Simulation summary

| Crystal | Symmetry | Case | Functional | Remark | Formation enthalpy [eV/atom] | experimental value |
|---|---|---|---|---|---|---|
| Nb₄CN₃ | P3m1, no. 156 | - | DFT-PBE | - | -0.59 | - |
| Ta₂TiC₃ | P3̄m1, no. 164 | - | PET-OMat-S (machine-learned potential) | - | -0.76 | - |
| NbWTe₄ | - | 2D sheet | WC | doubtful: it includes the strain energy of another functional's geometry | -0.19 | - |
| MoFeGa | I4mm, no. 107 | - | PET-OMat-S (machine-learned potential) | - | -0.07 | - |
| V2Hf2S7Se | P3m1 | - | DFT (r2SCAN) | doubtful: it includes the strain energy of another functional's geometry | -1.34 | - |
| ordered W₀.₇₅Mo₀.₂₅S₃ | P4, no. 75 | - | DFT (r2SCAN) | - | -0.44 | - |
| ZnSiN2 | P3m1 | - | DFT-PBE | doubtful | -0.41 | - |
| CoPdGeSi | P4mm, no. 99 | - | DFT (LDA) | - | -0.36 | - |
| TaNbS₅ | I4mm, no. 107 | - | SevenNet-0 (machine-learned potential) | - | -0.60 | - |
| InAgO | P4/mmm, no. 123 | - | RPBE | - | -0.17 | - |
| Nb₂O₅ | Pbam, no. 55 | - | DFT-PBE | - | -2.66 | Nb2O5 (phase not stated): formation enthalpy = -463.2 kcal/mol (298 K) |
| Cs₄GaNbCl₁₂ | R3̄m, no. 166 | - | DFT-PBEsol | - | -1.67 | - |
| CsYHf₂O₆ | P4/mmm, no. 123 | - | DFT-PBEsol | doubtful: it includes the strain energy of another functional's geometry | -3.14 | - |
| NbMoS₂Se₂ | P3m1, no. 156 | - | PBE+D3(BJ) | - | -0.92 | - |
| TiNb | P3m1, no. 156 | - | rev-vdW-DF2 | doubtful: it includes the strain energy of another functional's geometry | 0.16 | - |
| WCrO₆ | P4/mmm, no. 123 | - | DFT (r2SCAN) | - | -1.68 | - |
| K₂CaNI | P4/mmm, no. 123 | - | PET-MAD-S 1.6 (machine-learned potential) | - | -0.74 | - |
| Ge4Sn | I-4m2 | - | DFT-PBEsol | doubtful: it includes the strain energy of another functional's geometry | 0.05 | - |
| SrSc₂ZrO₆ | R32, no. 155 | - | SevenNet-0 (machine-learned potential) | - | -3.25 | - |
| ordered SrHf₀.₅Zr₀.₅O₃ | Fm3̄m, no. 225 | - | revTPSS | doubtful: it includes the strain energy of another functional's geometry | -3.35 | - |
| BaAg₂S₂ | P3̄m1, no. 164 | - | DFT-PBE | - | -0.89 | - |
| TiTaO₄ | Cmc2₁, no. 36 | - | DFT-PBEsol | doubtful: it includes the strain energy of another functional's geometry | -2.73 | - |
| ZrTa2W3C6 | Cm | - | PET-OMat-S (machine-learned potential) | - | -0.27 | - |
| PbGe₂SiO₈ | Cmm2, no. 35 | - | DFT-PBEsol | - | -1.67 | - |
| InSbPAs | Pmm2, no. 25 | - | DFT-PBE | - | 0.02 | - |
| ordered Sn₀.₃Ge₀.₄Si₀.₃ | Cm, no. 8 | - | DFT (r2SCAN) | - | 0.12 | - |
| monoclinic Nb₆C₅ | - | - | DFT-PBE | - | -0.69 | - |
| Mo₃ZrS₈ | P6̄m2, no. 187 | - | PET-OMAD-S (machine-learned potential) | doubtful: it includes the strain energy of another functional's geometry | -1.03 | - |
| MgHfO₃ | R3c, no. 161 | - | DFT-PBE | doubtful: it includes the strain energy of another functional's geometry | -3.14 | - |
| ordered In₀.₇₅Al₀.₂₅N | P3m1, no. 156 | - | MACE-MPA-0+D3(BJ) (machine-learned potential) | - | -0.34 | - |
| WMoRh6 | P-6m2 | - | DFT-PBEsol | - | -0.29 | - |
| La3Ni20P6 | Fm-3m | - | DFT-PBE | - | -0.50 | - |